La<sub>2</sub>Ni<sub>3</sub>IrSb<sub>4</sub> (lanthanum nickel iridium antimonide) (space group P-4m2), 193Ir Mössbauer spectrum by r²SCAN -> quadrupolar splitting for Ir -1.89 mm/s, electric field gradient V<sub>zz</sub> at Ir -12.2 ×10²¹ V/m², (V<sub>xx</sub> − V<sub>yy</sub>)/V<sub>zz</sub> at the Ir site 0.00
intermetallic IrPtZn<sub>2</sub> (space group P4/mmm), 193Ir Mössbauer spectrum by r²SCAN -> quadrupolar splitting for Ir -0.31 mm/s, electric field gradient V<sub>zz</sub> at Ir -1.98 ×10²¹ V/m², (V<sub>xx</sub> − V<sub>yy</sub>)/V<sub>zz</sub> at the Ir site 0.00
intermetallic LaNiAuGa<sub>2</sub> (space group P4/nmm), 197Au Mössbauer spectrum by r²SCAN -> quadrupolar splitting for Au -0.49 mm/s, electric field gradient V<sub>zz</sub> at Au -4.64 ×10²¹ V/m², (V<sub>xx</sub> − V<sub>yy</sub>)/V<sub>zz</sub> at the Au site 0.00
intermetallic Ti<sub>6</sub>Rh<sub>5</sub>Au (space group Immm), 197Au Mössbauer spectrum by r²SCAN -> quadrupolar splitting for Au 0.85 mm/s, electric field gradient V<sub>zz</sub> at Au 8.01 ×10²¹ V/m², (V<sub>xx</sub> − V<sub>yy</sub>)/V<sub>zz</sub> at the Au site 0.15
RbIrF<sub>5</sub> (rubidium iridium fluoride) (space group C2/c), 193Ir Mössbauer spectrum by r²SCAN -> quadrupolar splitting for Ir -1.81 mm/s, electric field gradient V<sub>zz</sub> at Ir -11.5 ×10²¹ V/m², (V<sub>xx</sub> − V<sub>yy</sub>)/V<sub>zz</sub> at the Ir site 0.30
intermetallic ScAu<sub>2</sub>Zn (space group P4/mmm), 197Au Mössbauer spectrum by r²SCAN -> quadrupolar splitting for Au -0.80 mm/s, electric field gradient V<sub>zz</sub> at Au -7.56 ×10²¹ V/m², (V<sub>xx</sub> − V<sub>yy</sub>)/V<sub>zz</sub> at the Au site 0.00
intermetallic Pd<sub>7</sub>Ag<sub>4</sub>Au (space group P-1), 197Au Mössbauer spectrum by r²SCAN -> quadrupolar splitting for Au 0.39 mm/s, electric field gradient V<sub>zz</sub> at Au 3.54 ×10²¹ V/m², (V<sub>xx</sub> − V<sub>yy</sub>)/V<sub>zz</sub> at the Au site 0.43
intermetallic TiTaPdAu (space group P4mm), 197Au Mössbauer spectrum by r²SCAN -> quadrupolar splitting for Au -2.16 mm/s, electric field gradient V<sub>zz</sub> at Au -20.3 ×10²¹ V/m², (V<sub>xx</sub> − V<sub>yy</sub>)/V<sub>zz</sub> at the Au site 0.00
intermetallic La<sub>6</sub>CoIr<sub>2</sub> (space group P2<sub>1</sub>/c), 193Ir Mössbauer spectrum by r²SCAN -> quadrupolar splitting for Ir -3.57 mm/s, electric field gradient V<sub>zz</sub> at Ir -23.2 ×10²¹ V/m², (V<sub>xx</sub> − V<sub>yy</sub>)/V<sub>zz</sub> at the Ir site 0.03
RbAuNpSe<sub>3</sub> (rubidium gold neptunium selenide) (space group Cmcm), 197Au Mössbauer spectrum by r2SCAN+rVV10 -> quadrupolar splitting for Au -1.07 mm/s, electric field gradient V<sub>zz</sub> at Au -10.0 ×10²¹ V/m², (V<sub>xx</sub> − V<sub>yy</sub>)/V<sub>zz</sub> at the Au site 0.08
intermetallic Ba<sub>2</sub>AuZn<sub>6</sub>Al (space group C2/m), 197Au Mössbauer spectrum by r²SCAN -> quadrupolar splitting for Au 1.38 mm/s, electric field gradient V<sub>zz</sub> at Au 11.8 ×10²¹ V/m², (V<sub>xx</sub> − V<sub>yy</sub>)/V<sub>zz</sub> at the Au site 0.81
intermetallic Hf<sub>2</sub>IrPd (space group C2/m), 193Ir Mössbauer spectrum by r²SCAN -> quadrupolar splitting for Ir 4.30 mm/s, electric field gradient V<sub>zz</sub> at Ir 27.2 ×10²¹ V/m², (V<sub>xx</sub> − V<sub>yy</sub>)/V<sub>zz</sub> at the Ir site 0.39